{"compound": "Sc₂GaAlN₄", "space_group": "Pm", "system": "Zn-on-Ga substitution, 1 in 4", "method": "PBEsol", "net spin magnetisation per cell [μ_B]": 1, "highest spin moment of any atom [μ_B]": 0.250}
{"compound": "CdI₂", "system": "neutral vacant Cd site in a sheet, 36-atom cell", "method": "r²SCAN+D4", "net spin magnetisation per cell [μ_B]": 1.995, "highest spin moment of any atom [μ_B]": 0.173}
{"compound": "Fe₂MnSnN", "space_group": "P4/mmm", "system": "Ga-on-Sn substitution, 25% Ga", "method": "PBEsol", "remark": "doubtful: a reported test of magnetic order or of stability may not show what is said of it", "net spin magnetisation per cell [μ_B]": 10.98, "highest spin moment of any atom [μ_B]": 1.124}
{"compound": "ordered Sn₀.₂₅Ge₀.₇₅O₂", "space_group": "P2/m", "system": "N-on-O substitution (site 3 of 4), 1 in 32", "method": "r²SCAN", "net spin magnetisation per cell [μ_B]": 1, "highest spin moment of any atom [μ_B]": 0.737}